Relaxed structures from a DFT study of interstitial Au at the 30° Shockley partial in Si (Fd-3m)

They can include metastable forms and reference structures, such as a clean host or a free molecule. Learned potentials proposed many of the starting structures, and made any amorphous part.

The defect in the dipole's cell (AuSi576, charge +1), relaxed in r2SCAN:
577
Lattice="20.5541 -18.8822 0.9265 19.5229 18.8822 -0.7957 0 0 15.3992" pbc="T T T"
Si 11.992 9.026 -0.316
Si 27.566 9.827 -0.265
Si 25.38 6.674 -0.17
Si 25.361 9.022 -0.182
Si 14.233 9.806 -0.204
Si 14.261 12.173 -0.186
Si 16.55 3.531 -0.082
Si 23.223 3.532 -0.064
Si 16.5 5.887 -0.15
Si 23.171 5.884 -0.121
Si 18.725 6.666 -0.121
Si 18.707 9.022 -0.138
Si 20.93 9.805 -0.133
Si 20.94 12.162 -0.107
Si 16.503 12.947 -0.118
Si 23.159 12.949 -0.132
Si 23.195 15.305 -0.068
Si 21.016 2.74 -0.041
Si 16.565 15.305 -0.047
Si 18.806 16.103 -0.021
Si 12.38 -0.411 0.141
Si 18.913 -0.399 0.087
Si 14.552 0.389 0.07
Si 21.118 0.386 0.07
Si 12.422 -2.778 0.265
Si 25.747 -2.755 0.265
Si 28.083 -6.67 0.411
Si 10.288 -6.034 0.434
Si 10.284 -3.725 0.435
Si 30.319 -5.854 0.515
Si 30.326 -3.465 0.465
Si 8.048 -6.724 0.554
Si 5.878 -2.773 0.669
Si 32.609 -2.768 0.822
Si 5.952 -0.392 0.846
Si 3.788 0.409 0.936
Si 39.565 -0.413 1.063
Si 37.38 0.398 1.109
Si 32.82 -0.426 1.204
Si 4.065 2.763 1.159
Si 6.333 3.528 1.242
Si 6.376 5.892 1.319
Si 33.11 3.614 1.42
Si 33.131 5.953 1.47
Si 8.625 6.643 1.52
Si 28.696 6.722 1.611
Si 28.687 9.06 1.632
Si 10.875 9.831 1.583
Si 9.187 -0.624 1.715
Si 10.95 2.693 1.681
Si 30.896 2.899 1.658
Si 13.136 5.878 1.682
Si 26.502 5.899 1.744
Si 15.358 9.028 1.736
Si 13.174 3.515 1.764
Si 26.542 3.546 1.8
Si 19.842 5.88 1.814
Si 15.367 6.666 1.759
Si 22.058 6.664 1.805
Si 22.038 9.017 1.789
Si 17.59 9.806 1.784
Si 24.253 9.8 1.752
Si 24.254 12.149 1.775
Si 17.609 12.165 1.81
Si 19.838 12.95 1.827
Si 17.679 2.743 1.866
Si 24.344 2.745 1.862
Si 19.896 3.526 1.873
Si 19.89 15.307 1.897
Si 22.115 16.105 1.881
Si 15.597 -0.4 2.044
Si 22.259 -0.404 1.994
Si 28.775 -0.38 1.997
Si 11.247 0.367 2.037
Si 17.802 0.391 2.009
Si 24.458 0.392 1.971
Si 17.97 -16.114 2.084
Si 20.194 -15.318 2.072
Si 20.241 -12.961 2.147
Si 20.174 -3.538 2.117
Si 15.725 -2.754 2.13
Si 22.391 -2.757 2.127
Si 15.822 -12.155 2.197
Si 22.471 -12.179 2.166
Si 15.821 -9.806 2.226
Si 22.485 -9.82 2.197
Si 18.037 -9.026 2.19
Si 24.718 -9.043 2.246
Si 18.013 -6.673 2.179
Si 24.705 -6.681 2.227
Si 13.57 -5.904 2.241
Si 20.231 -5.892 2.172
Si 13.527 -3.551 2.192
Si 26.896 -3.531 2.229
Si 30.839 0.633 2.241
Si 11.387 -9.062 2.345
Si 26.936 -5.895 2.307
Si 9.17 -2.884 2.326
Si 29.121 -2.709 2.316
Si 29.199 -9.857 2.406
Si 11.375 -6.724 2.369
Si 31.449 -6.67 2.471
Si 6.942 -5.956 2.499
Si 6.962 -3.617 2.544
Si 33.701 -5.925 2.66
Si 33.755 -3.564 2.738
Si 7.257 0.365 2.694
Si 36.012 -2.78 2.807
Si 2.722 -0.409 2.856
Si 0.533 0.399 2.905
Si 36.256 -0.418 2.998
Si 34.094 0.428 3.099
Si 7.478 2.705 3.15
Si 34.196 2.794 3.301
Si 32.026 6.721 3.418
Si 9.748 3.431 3.537
Si 9.753 5.822 3.479
Si 29.785 6.035 3.548
Si 11.993 9.025 3.536
Si 29.778 3.728 3.553
Si 11.988 6.645 3.581
Si 27.581 9.813 3.585
Si 14.318 2.735 3.731
Si 27.643 2.772 3.731
Si 16.495 5.882 3.702
Si 23.18 5.883 3.728
Si 18.721 6.663 3.73
Si 25.39 6.676 3.677
Si 18.707 9.021 3.711
Si 25.368 9.026 3.666
Si 14.232 9.806 3.651
Si 20.93 9.806 3.716
Si 14.255 12.174 3.674
Si 20.946 12.163 3.741
Si 16.495 12.951 3.736
Si 23.168 12.95 3.715
Si 21.024 2.741 3.808
Si 16.544 3.525 3.77
Si 23.232 3.53 3.785
Si 16.55 15.312 3.81
Si 23.217 15.308 3.777
Si 18.788 16.104 3.833
Si 18.951 -0.397 3.927
Si 25.509 -0.404 3.942
Si 21.153 0.389 3.914
Si 27.674 0.407 3.9
Si 21.278 -16.116 3.99
Si 16.889 -15.308 4.032
Si 23.52 -15.322 4.018
Si 19.055 -2.75 4.032
Si 12.227 -0.428 4.048
Si 14.441 0.386 3.952
Si 16.917 -12.952 4.104
Si 23.576 -12.963 4.094
Si 19.138 -12.17 4.08
Si 19.144 -9.814 4.112
Si 21.368 -9.034 4.118
Si 21.347 -6.678 4.105
Si 16.902 -5.891 4.106
Si 23.573 -5.901 4.136
Si 16.847 -3.539 4.054
Si 23.521 -3.545 4.074
Si 12.416 -2.774 4.123
Si 25.74 -2.751 4.118
Si 25.818 -12.189 4.161
Si 12.508 -9.83 4.241
Si 25.842 -9.822 4.184
Si 14.713 -9.027 4.161
Si 14.692 -6.678 4.154
Si 28.082 -9.044 4.302
Si 28.089 -6.665 4.257
Si 10.245 -5.913 4.291
Si 10.225 -3.553 4.298
Si 30.34 -3.458 4.298
Si 8.046 -6.723 4.406
Si 30.328 -5.848 4.355
Si 5.919 -2.792 4.511
Si 32.628 -2.749 4.648
Si 6.135 -0.43 4.633
Si 3.929 0.391 4.739
Si 30.923 0.599 4.76
Si 39.477 -0.408 4.935
Si 32.978 -0.415 4.985
Si 37.277 0.401 4.993
Si 4.085 2.755 4.998
Si 6.347 3.519 5.075
Si 6.385 5.887 5.16
Si 33.128 3.623 5.251
Si 33.138 5.96 5.32
Si 30.931 2.862 5.372
Si 8.631 6.644 5.365
Si 10.874 9.838 5.432
Si 10.922 2.679 5.546
Si 13.127 5.867 5.536
Si 28.693 6.728 5.51
Si 28.687 9.064 5.506
Si 13.158 3.5 5.618
Si 26.497 5.905 5.602
Si 15.361 6.658 5.611
Si 15.357 9.02 5.585
Si 22.037 9.016 5.637
Si 17.589 9.803 5.632
Si 24.252 9.798 5.601
Si 24.25 12.146 5.629
Si 28.98 -0.367 5.737
Si 17.685 2.744 5.713
Si 24.34 2.745 5.722
Si 19.9 3.527 5.722
Si 26.535 3.553 5.653
Si 19.845 5.881 5.661
Si 22.061 6.664 5.651
Si 17.612 12.163 5.655
Si 19.841 12.95 5.672
Si 19.896 15.308 5.737
Si 22.123 16.107 5.719
Si 17.83 0.392 5.834
Si 17.952 -16.115 5.945
Si 20.182 -15.319 5.927
Si 15.633 -0.4 5.851
Si 22.241 -0.404 5.871
Si 24.434 0.392 5.858
Si 20.234 -12.961 5.999
Si 15.827 -12.152 6.045
Si 22.465 -12.175 6.018
Si 22.485 -9.815 6.047
Si 18.039 -9.024 6.042
Si 18.012 -6.672 6.034
Si 20.23 -5.892 6.024
Si 13.534 -3.554 6.041
Si 20.173 -3.538 5.97
Si 15.731 -2.754 5.972
Si 22.389 -2.756 5.98
Si 11.09 0.348 5.987
Si 15.823 -9.803 6.077
Si 24.719 -9.037 6.097
Si 24.712 -6.674 6.075
Si 13.576 -5.907 6.084
Si 26.914 -3.518 6.074
Si 29.151 -2.701 6.149
Si 11.387 -9.064 6.171
Si 11.379 -6.728 6.17
Si 26.947 -5.885 6.153
Si 29.201 -9.856 6.253
Si 31.444 -6.661 6.321
Si 9.144 -2.874 6.304
Si 6.936 -5.957 6.353
Si 6.944 -3.621 6.423
Si 33.691 -5.905 6.516
Si 33.734 -3.537 6.594
Si 2.775 -0.405 6.644
Si 7.093 0.394 6.647
Si 35.996 -2.769 6.668
Si 0.58 0.4 6.702
Si 36.156 -0.404 6.911
Si 9.142 -0.621 6.96
Si 33.953 0.43 6.998
Si 7.449 2.724 7.02
Si 34.162 2.789 7.154
Si 9.745 5.829 7.332
Si 32.029 6.724 7.268
Si 9.733 3.441 7.393
Si 29.844 3.548 7.379
Si 29.832 5.911 7.386
Si 11.984 6.648 7.431
Si 11.992 9.027 7.383
Si 27.565 9.83 7.434
Si 25.38 6.674 7.53
Si 25.362 9.023 7.518
Si 14.233 9.807 7.497
Si 14.26 12.174 7.515
Si 14.331 2.736 7.577
Si 27.657 2.768 7.57
Si 16.55 3.531 7.618
Si 23.226 3.531 7.638
Si 16.5 5.886 7.551
Si 23.172 5.883 7.58
Si 18.725 6.666 7.579
Si 18.707 9.023 7.561
Si 20.93 9.806 7.566
Si 20.94 12.163 7.592
Si 16.502 12.949 7.579
Si 23.159 12.949 7.566
Si 16.562 15.308 7.649
Si 23.194 15.305 7.63
Si 27.841 0.424 7.671
Si 21.019 2.74 7.661
Si 18.804 16.104 7.676
Si 21.289 -16.116 7.831
Si 12.379 -0.411 7.841
Si 18.919 -0.398 7.792
Si 25.633 -0.4 7.754
Si 14.55 0.389 7.77
Si 21.127 0.387 7.78
Si 16.864 -15.313 7.889
Si 23.53 -15.324 7.856
Si 23.581 -12.965 7.936
Si 19.133 -12.172 7.932
Si 16.841 -3.536 7.907
Si 23.531 -3.538 7.921
Si 19.05 -2.751 7.884
Si 16.91 -12.955 7.957
Si 25.824 -12.195 8.005
Si 19.146 -9.815 7.962
Si 25.844 -9.826 8.031
Si 14.708 -9.03 8.012
Si 21.37 -9.032 7.969
Si 14.683 -6.68 8.007
Si 21.354 -6.675 7.954
Si 16.894 -5.89 7.957
Si 23.581 -5.896 7.984
Si 12.422 -2.778 7.965
Si 25.757 -2.75 7.963
Si 12.493 -9.812 8.092
Si 28.087 -6.664 8.107
Si 10.288 -6.034 8.134
Si 10.284 -3.725 8.135
Si 28.083 -9.045 8.151
Si 30.322 -5.841 8.209
Si 30.329 -3.45 8.153
Si 8.047 -6.721 8.254
Si 5.878 -2.773 8.368
Si 32.602 -2.727 8.518
Si 5.95 -0.392 8.542
Si 3.784 0.41 8.63
Si 39.561 -0.41 8.749
Si 37.375 0.4 8.791
Si 32.831 -0.382 8.931
Si 4.064 2.763 8.857
Si 6.332 3.529 8.941
Si 6.376 5.893 9.018
Si 33.121 3.618 9.122
Si 33.136 5.956 9.172
Si 8.626 6.645 9.219
Si 28.698 6.727 9.305
Si 28.688 9.064 9.328
Si 10.875 9.837 9.281
Si 9.184 -0.624 9.415
Si 10.95 2.693 9.38
Si 30.914 2.88 9.351
Si 13.136 5.878 9.382
Si 26.505 5.903 9.443
Si 15.358 9.028 9.435
Si 13.173 3.515 9.463
Si 26.546 3.549 9.498
Si 19.841 5.881 9.513
Si 15.367 6.666 9.459
Si 22.058 6.665 9.504
Si 22.037 9.018 9.488
Si 17.59 9.807 9.482
Si 24.252 9.801 9.451
Si 24.254 12.15 9.474
Si 17.609 12.166 9.507
Si 19.838 12.951 9.526
Si 17.679 2.743 9.566
Si 24.351 2.745 9.564
Si 19.896 3.526 9.573
Si 19.89 15.308 9.594
Si 22.115 16.106 9.579
Si 15.595 -0.4 9.744
Si 22.29 -0.401 9.698
Si 28.834 -0.389 9.68
Si 11.245 0.367 9.737
Si 17.8 0.391 9.708
Si 24.504 0.393 9.671
Si 17.97 -16.114 9.783
Si 20.194 -15.317 9.769
Si 20.241 -12.96 9.845
Si 20.18 -3.534 9.817
Si 15.725 -2.753 9.829
Si 22.399 -2.754 9.826
Si 15.825 -12.152 9.898
Si 22.471 -12.178 9.864
Si 15.823 -9.804 9.926
Si 22.486 -9.819 9.896
Si 18.04 -9.023 9.89
Si 24.719 -9.042 9.945
Si 18.016 -6.671 9.879
Si 24.707 -6.68 9.926
Si 13.571 -5.904 9.941
Si 20.234 -5.889 9.871
Si 13.527 -3.551 9.892
Si 26.901 -3.532 9.928
Si 30.899 0.603 9.895
Si 11.388 -9.061 10.047
Si 26.939 -5.895 10.006
Si 9.169 -2.883 10.026
Si 29.126 -2.716 10.013
Si 29.2 -9.854 10.104
Si 11.375 -6.723 10.069
Si 31.451 -6.662 10.167
Si 6.941 -5.954 10.198
Si 6.96 -3.616 10.244
Si 33.7 -5.91 10.357
Si 33.748 -3.545 10.428
Si 7.253 0.365 10.393
Si 36.017 -2.777 10.506
Si 2.721 -0.407 10.551
Si 0.533 0.4 10.596
Si 36.313 -0.423 10.705
Si 34.16 0.398 10.755
Si 7.477 2.705 10.849
Si 34.212 2.773 10.989
Si 32.034 6.723 11.119
Si 9.747 3.431 11.236
Si 29.791 3.743 11.23
Si 9.752 5.823 11.178
Si 29.791 6.047 11.238
Si 11.992 9.028 11.234
Si 11.987 6.647 11.28
Si 14.231 9.809 11.348
Si 27.58 9.813 11.283
Si 14.317 2.736 11.43
Si 27.66 2.794 11.43
Si 16.494 5.883 11.401
Si 23.18 5.884 11.426
Si 18.72 6.665 11.429
Si 25.39 6.678 11.375
Si 18.706 9.022 11.41
Si 25.367 9.027 11.366
Si 20.93 9.807 11.415
Si 14.255 12.178 11.368
Si 20.946 12.164 11.44
Si 16.498 12.949 11.435
Si 23.167 12.951 11.415
Si 21.025 2.742 11.506
Si 16.543 3.525 11.469
Si 23.231 3.53 11.483
Si 16.555 15.307 11.505
Si 23.216 15.309 11.476
Si 18.793 16.104 11.532
Si 18.953 -0.397 11.623
Si 21.157 0.389 11.606
Si 27.747 0.435 11.587
Si 21.277 -16.115 11.688
Si 16.894 -15.307 11.732
Si 23.519 -15.321 11.716
Si 19.056 -2.75 11.73
Si 12.225 -0.428 11.747
Si 25.565 -0.395 11.655
Si 14.438 0.386 11.65
Si 16.922 -12.951 11.804
Si 23.576 -12.962 11.793
Si 19.141 -12.168 11.78
Si 19.147 -9.812 11.811
Si 21.371 -9.031 11.817
Si 21.351 -6.674 11.805
Si 16.904 -5.89 11.805
Si 23.578 -5.897 11.835
Si 16.848 -3.538 11.753
Si 23.528 -3.539 11.774
Si 12.415 -2.774 11.822
Si 25.752 -2.748 11.818
Si 25.819 -12.189 11.86
Si 12.512 -9.828 11.942
Si 25.843 -9.822 11.884
Si 14.716 -9.024 11.861
Si 14.693 -6.676 11.854
Si 28.084 -9.043 12.002
Si 28.092 -6.663 11.957
Si 10.244 -5.913 11.991
Si 10.225 -3.552 11.998
Si 30.345 -3.453 11.997
Si 8.045 -6.723 12.105
Si 30.332 -5.844 12.055
Si 5.918 -2.792 12.211
Si 32.632 -2.729 12.344
Si 6.132 -0.43 12.333
Si 3.925 0.392 12.439
Si 30.996 0.653 12.393
Si 39.505 -0.41 12.641
Si 33.052 -0.397 12.654
Si 37.316 0.401 12.691
Si 4.084 2.755 12.698
Si 6.347 3.519 12.775
Si 33.151 3.619 12.943
Si 6.385 5.887 12.859
Si 33.148 5.957 13.019
Si 30.941 2.907 13.059
Si 8.631 6.644 13.064
Si 10.875 9.839 13.132
Si 10.922 2.68 13.245
Si 13.126 5.867 13.235
Si 28.693 6.728 13.204
Si 28.687 9.064 13.204
Si 13.158 3.5 13.317
Si 26.496 5.906 13.3
Si 15.361 6.658 13.309
Si 22.06 6.664 13.35
Si 15.356 9.021 13.283
Si 22.037 9.016 13.336
Si 17.589 9.802 13.332
Si 24.252 9.798 13.301
Si 24.25 12.146 13.328
Si 17.683 2.744 13.412
Si 24.339 2.747 13.418
Si 19.899 3.527 13.419
Si 26.534 3.554 13.352
Si 19.844 5.881 13.36
Si 17.613 12.162 13.355
Si 19.842 12.95 13.373
Si 19.897 15.307 13.438
Si 22.124 16.107 13.42
Si 15.632 -0.4 13.548
Si 28.999 -0.39 13.506
Si 17.828 0.392 13.528
Si 24.43 0.394 13.546
Si 17.959 -16.113 13.643
Si 20.187 -15.317 13.628
Si 22.238 -0.405 13.56
Si 20.237 -12.96 13.699
Si 22.467 -12.174 13.718
Si 15.833 -12.148 13.744
Si 22.485 -9.816 13.747
Si 18.041 -9.023 13.742
Si 18.014 -6.671 13.733
Si 20.23 -5.891 13.723
Si 13.533 -3.554 13.74
Si 20.173 -3.537 13.668
Si 15.731 -2.754 13.67
Si 22.389 -2.756 13.677
Si 11.09 0.348 13.687
Si 15.825 -9.801 13.776
Si 24.719 -9.039 13.797
Si 24.711 -6.676 13.776
Si 13.576 -5.906 13.783
Si 26.907 -3.527 13.778
Si 11.388 -9.064 13.87
Si 11.379 -6.728 13.87
Si 26.946 -5.892 13.854
Si 29.15 -2.73 13.859
Si 29.201 -9.856 13.953
Si 31.445 -6.659 14.022
Si 9.143 -2.873 14.004
Si 6.936 -5.958 14.053
Si 6.943 -3.621 14.123
Si 33.693 -5.904 14.211
Si 33.74 -3.534 14.284
Si 7.091 0.394 14.348
Si 36.007 -2.776 14.366
Si 2.779 -0.406 14.35
Si 0.587 0.399 14.412
Si 36.215 -0.418 14.612
Si 9.142 -0.621 14.659
Si 34.021 0.413 14.676
Si 7.448 2.723 14.719
Si 34.167 2.779 14.857
Au 31.018 0.234 14.963
Si 9.745 5.828 15.032
Si 32.028 6.72 14.963
Si 9.732 3.44 15.092
Si 29.842 3.557 15.074
Si 29.825 5.918 15.086
Si 11.984 6.647 15.13
Si 14.331 2.736 15.276
Si 27.652 2.767 15.267
Si 27.773 0.417 15.398
Si 21.291 -16.116 15.532
Si 25.579 -0.407 15.456
Si 16.868 -15.315 15.589
Si 23.531 -15.324 15.557
Si 23.581 -12.965 15.637
Si 19.134 -12.173 15.632
Si 16.84 -3.537 15.605
Si 23.523 -3.543 15.621
Si 19.048 -2.751 15.582
Si 16.911 -12.957 15.657
Si 25.823 -12.197 15.705
Si 19.145 -9.816 15.662
Si 25.843 -9.828 15.732
Si 14.708 -9.03 15.711
Si 21.369 -9.034 15.669
Si 14.682 -6.681 15.707
Si 21.351 -6.678 15.654
Si 16.893 -5.89 15.656
Si 23.577 -5.899 15.684
Si 12.493 -9.815 15.79
Si 28.082 -9.049 15.851
